Simulation summary

| Compound | Space group | Case | Functional | Onset energy of strong light absorption (abs. coeff. 10/μm) [eV] | Reflectance at 589 nm [%] | Optical constant n at 589 nm | Extinction coefficient κ (λ = 589 nm) | Optical constant n at 193 nm | Extinction coefficient κ (λ = 193 nm) |
|---|---|---|---|---|---|---|---|---|---|
| Cu2SO3 | No. 14 | under biaxial strain of -0.8% in the (010) plane | DFT-r2SCAN | 2.481 | 21.15 | 2.690 | 0.175 | 1.768 | 0.809 |